## ordered Sn$_{0.5}$Ge$_{1.5}$Pb$_3$ (I-4m2, no. 119), (001)-plane biaxial strain: +1.5%
PET-MAD-S 1.6 (machine-learned potential) results
volume: 36 Å³/atom

## Ca$_3$NiN$_3$ (Cmcm, no. 63)
HSE06 results
largest spin moment on one atom: 0.562 μB

## Sc$_2$FeCo$_3$ (R-3m, no. 166)
PBEsol+DMFT results
largest lasting moment of a d shell in the paramagnet: 1.224 μB
largest instantaneous moment of a d shell: 2.070 μB
mass enhancement of the quasiparticles: 2.132

## Zr$_3$Se (Cmcm, no. 63)
MACE-MPA-0 (machine-learned potential) results
shear modulus (Hill average): 44.26 GPa
Young's modulus (Hill average): 119.1 GPa
Poisson's ratio (Hill average): 0.346
longitudinal speed of sound in a polycrystal: 5.152 km/s
transverse speed of sound in a polycrystal: 2.500 km/s
elastic Debye temperature: 304.8 K

## Fe$_5$RhPt$_2$ (I4/mmm, no. 139), (001)-plane biaxial strain: +2%
PBEsol results
lattice constant a: 5.372 Å
lattice constant c: 7.134 Å
density: 12.46 g/cm³
mean distance to the nearest neighbour: 2.605 Å
shortest distance from Fe to its first shell of neighbours: 2.605 Å
longest distance from Fe to its first shell of neighbours: 2.686 Å

## NbV$_3$Se$_6$Te$_2$ (P3m1, no. 156), in the NbZr$_3$Se$_6$Te$_2$ lattice
r²SCAN+D3(BJ) results
mean distance to the nearest neighbour: 2.632 Å
mean distance from the V site to its 6 nearest neighbours: 2.643 Å

## KAuH2S2 (Pm)
r²SCAN results
formation energy: -0.4 eV/atom

## Hf$_9$Co$_{11}$ (I4/m, no. 87)
PBEsol results
volume: 14 Å³/atom

## Rb$_3$MnO$_4$ (I-42m, no. 121)
r²SCAN results
volume: 21 Å³/atom

## Sr$_2$GaP$_2$O$_8$F$_2$ (P2$_1$/c, no. 14), +1.5% (001) biaxial strain, out-of-plane dimension fixed
PBEsol results
lowest optical phonon at the zone centre (negative if imaginary): 56.61 cm⁻¹

## FeCuSbAsS6 (R3)
PBEsol+SOC results
density of states within about 0.2 eV of the Fermi level: 0.509 states/eV per atom
largest spin moment on one atom: 0.310 μB
largest orbital moment on one atom, in size: 0.011 μB

## tetragonal TaRu, -0.75% axial strain in the [001] direction
HSE06 results
density of states within about 0.2 eV of the Fermi level: 0.651 states/eV per atom
mean Fermi velocity: 7.723 10⁵ m/s